crystal & method & remark & result \\
\hline
KN$_{3}$(001) with a Cr(100) overlayer & r²SCAN+rVV10 & this method failed a lab check: work of separation & work of separation 2.24 J/m² \\
Cu(111)/MnP-type PtSi(210) & r²SCAN+rVV10 & - & work of separation 2.66 J/m²; work of adhesion (at most twice the metal's surface energy) 2.66 J/m²; contact angle 64 degrees; spacing 1.69 Å \\